First-principles data

Compound  Method  Remark  Result
P4/nmm TaMoN(001) on I-42d MgGeP2(110)  r2SCAN+rVV10  this method failed a lab check: work of separation  interface separation energy 1.30 J/m^2
monoclinic In2Ge2O7 (010) deposited on trigonal Mg4Ta2O9 (0001)  r2SCAN+rVV10  -  interface separation energy 1.71 J/m^2; shortest interatomic distance across the interface 1.90 Å; dipole-induced potential shift at the interface 1.73 eV
cubic Ca (110) deposited on cubic SiGe (110)  r2SCAN+rVV10  this method failed a lab check: work of separation  interface separation energy 2.72 J/m^2
fcc Au (110) deposited on cubic TiPtGe (110)  r2SCAN+rVV10  this method failed a lab check: work of separation  interface separation energy 2.82 J/m^2
hexagonal Re (10-11) deposited on monoclinic SrAl4O7 (110), fit 2  r2SCAN+rVV10  this method failed a lab check: work of separation  interface separation energy 1.99 J/m^2
monoclinic Ta2Se3 (10-1) deposited on tetragonal Ba2ZnN2 (101)  r2SCAN+rVV10  this method failed a lab check: work of separation  interface separation energy 0.607 J/m^2
bcc Li (100) deposited on orthorhombic PtSi (011), fit 2  r2SCAN+rVV10  -  interface separation energy 2.22 J/m^2; shortest interatomic distance across the interface 2.45 Å; Φ(Li) − Φ(PtSi) -1.91 eV
SiO2 (101) (P4_12_12) deposited on rhombohedral B (10-11), fit 3  r2SCAN+rVV10  -  interface separation energy 3.67 J/m^2; shortest interatomic distance across the interface 1.42 Å; dipole-induced potential shift at the interface 0.599 eV
rhombohedral RbErO2 (0001) deposited on hexagonal MoSe2 (0001)  r2SCAN+rVV10  -  interface separation energy 0.328 J/m^2; shortest interatomic distance across the interface 3.73 Å; dipole-induced potential shift at the interface -2.92 eV
hexagonal Hf (0001) deposited on orthorhombic Co2Si (001)  r2SCAN+rVV10  -  interface separation energy 4.54 J/m^2; shortest interatomic distance across the interface 2.31 Å; Φ(Hf) − Φ(Co2Si) -0.156 eV
fcc Rh (110) deposited on SiC (110) (F-43m)  r2SCAN+rVV10  this method failed a lab check: work of separation  interface separation energy 3.86 J/m^2
cubic Ge (110) deposited on orthorhombic SrSnO3 (001), fit 2  r2SCAN+rVV10  -  interface separation energy 1.72 J/m^2; shortest interatomic distance across the interface 1.79 Å; dipole-induced potential shift at the interface 0.221 eV
trigonal BaMg2Sb2 (0001) deposited on cubic BaSnO3 (100)  r2SCAN+rVV10  -  interface separation energy 1.96 J/m^2; shortest interatomic distance across the interface 2.02 Å; dipole-induced potential shift at the interface 0.240 eV
rhombohedral CsICl2 (01-12) deposited on cubic ZnS (110)  r2SCAN+rVV10  -  interface separation energy 0.385 J/m^2; shortest interatomic distance across the interface 2.48 Å; dipole-induced potential shift at the interface -0.546 eV
orthorhombic CsS (101) deposited on cubic CdS (110)  r2SCAN+rVV10  -  interface separation energy 0.528 J/m^2; shortest interatomic distance across the interface 2.62 Å; dipole-induced potential shift at the interface -3.08 eV
trigonal MgBe2N2 (0001) deposited on cubic Ge (111), fit 2  r2SCAN+rVV10  -  interface separation energy 0.713 J/m^2; shortest interatomic distance across the interface 2.03 Å; dipole-induced potential shift at the interface -1.17 eV